Calculated properties

crystal, space group, case, functional, result
TiNb4TaC6, P1, "neutral C vacancy (next to 5 Nb and 1 Ti), 36-atom cell", r2SCAN, mean radial displacement of the defect's first coordination shell (positive outward) 0.115 Å; max. displacement of host atoms 0.137 Å
(100)-oriented Ta6VFe surface, I4/mmm, 6.7 Å film, PBEsol, work function φ 4.75 eV
ZrRuAl, P31m, "neutral vacant Al site (Va_Al), 27-atom cell", BEEF-vdW, average DOS within approximately ±0.4 eV of the Fermi level 0.690 states/eV per atom
CrMnAl2, -, "(110)-oriented slab, about 10 Å thick", PBEsol, unit cell dimension a 4.098 Å; b lattice parameter 5.893 Å; mean nearest-neighbour (NN) spacing 2.387 Å; separation of the outermost nuclei along the surface normal 8.704 Å
NiSi, Pmmn, "Zn substitutional on Si (Zn_Si), 1 in 16", PBEsol, average DOS within approximately ±0.4 eV of the Fermi level 0.234 states/eV per atom
2H-ScCuO2, P6_3/mmc, "Ce substitutional on Sc (Ce_Sc), 1 in 8", HISS, theoretical energy separation between the highest filled and lowest empty states 3.295 eV; total magnetic moment per cell 1 μ_B; max. atomic spin moment ms 0.922 μ_B
Hf3Zr3CN5, Pmm2, "neutral vacant N site (Va_N) (site 4 of 5), 24-atom cell", r2SCAN, average DOS within approximately ±0.4 eV of the Fermi level 0.304 states/eV per atom
NbWS2Te2, -, nanosheet, r2SCAN, unit cell dimension a 3.424 Å; b lattice parameter 5.926 Å; separation of the outermost nuclei along the surface normal 3.937 Å
K2HgTe2, Ibam, "Se substitutional on Te (Se_Te), 1 in 12", PBEsol, substitution energy E_sub -0.20 eV
CrB-type MnB, -, -, LDA, average DOS within approximately ±0.4 eV of the Fermi level 0.750 states/eV per atom; spin polarization near the Fermi level 28.52 %; max. atomic spin moment ms 1.651 μ_B
(010)-oriented MgIn3Sn2 surface, Cmmm, 21.4 Å film, r2SCAN, work function φ 4.18 eV
TaPd, P4/nmm, "Al substitutional on Ta (Al_Ta), 1 in 16", r2SCAN+SOC, substitution energy E_sub -0.75 eV